First-principles data

Calculations on a (110)-oriented LiMoOsAl surface (F-43m) (slab thickness = 10.6 Å) with DFT (PBEsol) yield a DOS within ~0.2 eV of E$_F$ of 0.645 states/eV per atom.

Calculations on the (11-20) surface of InGaAs2 (R-3m) (3.9 Å film) with DFT (PBEsol) (remark: doubtful) yield a DOS within ~0.2 eV of E$_F$ of 0.295 states/eV per atom.

With DFT (PBEsol), we obtain for the (010) surface of TaW2Mo (Immm) (6.7 Å film) a DOS within ~0.2 eV of E$_F$ of 0.964 states/eV per atom.

With hybrid DFT (HSE06), we obtain for the (100) surface of Ti2NiZn5 (I4/mmm) (5.7 Å film) a DOS within ~0.2 eV of E$_F$ of 0.522 states/eV per atom.

Calculations on the (100) surface of Co2Zn2Ga (P4/mbm) (8.8 Å film) with HISS yield a DOS within ~0.2 eV of E$_F$ of 0.255 states/eV per atom, a spin polarization near the Fermi level of 15.43 % and a largest atomic spin magnetic moment of 1.885 Bohr magnetons.

With hybrid DFT (HSE06), we obtain for a (10-10)-oriented Y$_3$Sb$_2$S surface (P-3m1) (slab thickness = 7.2 Å) a DOS within ~0.2 eV of E$_F$ of 0.562 states/eV per atom.

Calculations on a slab model of the (10-10) surface of Hf$_6$AgSb$_2$ (~13 Å thick, indexed on the ordered crystal's axes, outermost Hf replaced by Ti) with DFT (PBEsol) (remark: doubtful) yield a DOS within ~0.2 eV of E$_F$ of 0.885 states/eV per atom and a largest atomic spin magnetic moment of 1.044 Bohr magnetons.

With MS0, we obtain for a (11-20)-oriented RhAl$_3$ surface (P6$_3$/mmc) (slab thickness = 6.4 Å) a DOS within ~0.2 eV of E$_F$ of 0.334 states/eV per atom.

Calculations on a (100)-oriented BaAl$_2$Ge$_2$ surface (I4/mmm) (slab thickness = 8.5 Å) with vdW-DF-cx (remark: doubtful) yield a DOS within ~0.2 eV of E$_F$ of 0.472 states/eV per atom.

Calculations on PuAs (Fm-3m) with DFT (PBEsol) yield a DOS within ~0.2 eV of E$_F$ of 3.594 states/eV per atom, a ⟨v$_F$⟩ of 0.741 10⁵ m/s, a spin polarization near the Fermi level of 97.07 % and a largest atomic spin magnetic moment of 4.903 Bohr magnetons. As measured, it has an ordered moment of 0.58 μB (for Pu).

With DFT (r2SCAN), we obtain for a (010)-oriented MnIr$_2$Ni$_6$ surface (P-1) (slab thickness = 8.5 Å) (remark: not the ground state) a DOS within ~0.2 eV of E$_F$ of 0.940 states/eV per atom, a spin polarization near the Fermi level of -47.05 % and a largest atomic spin magnetic moment of 3.637 Bohr magnetons.

Calculations on a slab model of the (100) surface of BaCaZn (~14 Å thick, indexed on the ordered crystal's axes, outermost Ca replaced by Sr) with DFT (PBEsol) yield a DOS within ~0.2 eV of E$_F$ of 1.007 states/eV per atom.

Calculations on a (010)-oriented Sc$_6$NiGa$_5$ surface (Cmmm) (slab thickness = 13.9 Å) with DFT (PBEsol) yield a DOS within ~0.2 eV of E$_F$ of 0.678 states/eV per atom.

Calculations on the (11-20) surface of PtPd (P-6m2) (6.8 Å film) with DFT-LDA (remark: doubtful) yield a DOS within ~0.2 eV of E$_F$ of 1.963 states/eV per atom.

Calculations on a (100) film of Au2Cu8Si (about 13 Å thick (on the ordered crystal's own axes), with Li for the outermost Au) with DFT (r2SCAN) yield a DOS within ~0.2 eV of E$_F$ of 0.307 states/eV per atom.

With SOGGA, we obtain for Sr$_4$AuGa (P4/mmm) a DOS within ~0.2 eV of E$_F$ of 0.918 states/eV per atom.